Calculated properties

At the r2SCAN level, ScH2Br (P21/m) shows a cell volume per atom of 17.1 A^3/atom.
According to r2SCAN, Rh₃PbSn₂ (P6/mmm) (non-spin-polarized) has a cell volume per atom of 19.9 A^3/atom.
According to r2SCAN, Cs₂AuTi₉N₁₂ (P-1) has a cell volume per atom of 16.2 A^3/atom.
At the r2SCAN level, Ni₂Ir (Cmcm) shows a cell volume per atom of 12.0 A^3/atom.
At the r2SCAN level, TlRuTeO6 (P-31c) shows a cell volume per atom of 16.1 A^3/atom.
According to r2SCAN, Mg₃Ni₇B₂ (R-3m) has a cell volume per atom of 11.6 A^3/atom.
At the r2SCAN level, Ga2GeO5 (P6/m) shows a cell volume per atom of 13.8 A^3/atom.
According to r2SCAN, ZrSn₂ (Fddd) has a cell volume per atom of 22.8 A^3/atom.
According to r2SCAN, V₄Os (R-3m) has a cell volume per atom of 13.2 A^3/atom.
According to r2SCAN, Zr₁₆N₁₇ (P-3m1) has a cell volume per atom of 12.5 A^3/atom.
At the r2SCAN level, Y₂MgGeO₆ (P2₁/c) shows a cell volume per atom of 10.9 A^3/atom.
According to r2SCAN, Mg5InGa6Al3Te20 (C2) has a cell volume per atom of 33.1 A^3/atom.